Calculated properties

a 3-atom Ni cluster on monolayer 1T-PtSe2, lowest flat-lying form by r2SCAN+rVV10 -> minimum Ni–Ni distance within the cluster 2.47 angstrom, nearest-neighbour distance to surface Se 2.21 angstrom, Q_Bader of the cluster 0.74 e, cluster net spin magnetic moment from Hirshfeld analysis 0.0 μ_B, cluster adhesion energy referenced to the unrelaxed gas-phase cluster in its supported shape (positive means bound) 5.19 eV
supported Ni_5 cluster on bare TaC(100), lowest-energy 3D or upright configuration by r2SCAN+rVV10 -> minimum Ni–Ni distance within the cluster 2.35 angstrom, nearest-neighbour distance to surface C 1.83 angstrom, Q_Bader of the cluster -0.45 e, cluster net spin magnetic moment from Hirshfeld analysis 1.3 μ_B, cluster adhesion energy referenced to the unrelaxed gas-phase cluster in its supported shape (positive means bound) 10.49 eV